DFT results

parallel-oriented bilayer of MgCl₂ undergoing interlayer sliding from AbC AbC to AbC BcA order, anion positions in capital letters, lowest atomic plane first by optB86b-vdW (remark: not checked against measurements; this method probably binds layers somewhat too strongly) -> Eb in AbC AbC stacking 15.86 meV/Å², sliding energy barrier from AbC AbC stacking 10.37 meV per unit cell, sliding barrier per unit area out of AbC AbC stacking 0.910 meV/Å², interlayer sliding barrier out of the AbC BcA stacking 9.36 meV per unit cell
a 3-layer stack of GaSe in AbbA BccB CaaC stacking, sites lettered from the bottom, anions in capitals by optB86b-vdW (remark: not checked against measurements; sensitive to the choice of valence shells) -> interlayer adhesion energy per interface 18.71 meV/Å²
a bilayer of GaSe-type In2SSe (S-In-In-Se from the bottom) on GaSe-type In2SSe (Se-In-In-S from the bottom) sliding from AbbA BccB to AbbA CaaC stacking, sites lettered from the bottom, anions in capitals by DFT (LDA) (remark: not checked against measurements; the LDA lacks long-range dispersion) -> interlayer BE 10.08 meV/Å²
parallel bilayer of Bi2Te3 sliding from AbCaB CaBcA to AbCaB AbCaB stacking, anion positions in capital letters, lowest atomic plane first by optB86b-vdW (remark: not checked against measurements; sensitive to the choice of valence shells) -> interlayer binding energy (in AbCaB CaBcA stacking) 24.06 meV/Å², sliding barrier (out of AbCaB CaBcA stacking) 62.78 meV per unit cell, sliding barrier per area (out of AbCaB CaBcA stacking) 3.802 meV/Å², sliding barrier (out of AbCaB AbCaB stacking) 15.21 meV per unit cell, peak interlayer shear stress (out of AbCaB CaBcA stacking) 705 MPa
a 4-layer stack of BN in Ab Ca Ab Bc stacking, sites lettered from the bottom, anions in capitals by rev-vdW-DF2 (remark: not checked against measurements; this method probably binds layers somewhat too strongly) -> interlayer adhesion energy per interface 21.15 meV/Å²
parallel bilayer of GaSe-type GaTe sliding from AbbA BccB to AbbA CaaC stacking, anion positions in capital letters, lowest atomic plane first by optB86b-vdW (remark: not checked against measurements; sensitive to the choice of valence shells) -> interlayer BE 18.31 meV/Å², barrier to relative in-plane translation of the layers 20.43 meV per unit cell, sliding energy barrier per unit area 1.415 meV/Å², ideal interlayer shear strength 302 MPa
3-layer GaS with AbbA BccB CbbC stacking, anion positions in capital letters, lowest atomic plane first by optB86b-vdW (remark: not checked against measurements; this method probably binds layers somewhat too strongly) -> interlayer adhesion energy per interface 19.17 meV/Å²
bilayer of GaSe-type GaInS2 (S-In-Ga-S from the bottom) on GaSe-type GaInS2 (S-Ga-In-S from the bottom) sliding from AbbA BccB to AbbA CaaC stacking, anion positions in capital letters, lowest atomic plane first by DFT (LDA) (remark: not checked against measurements; the LDA lacks long-range dispersion) -> interlayer BE 9.03 meV/Å²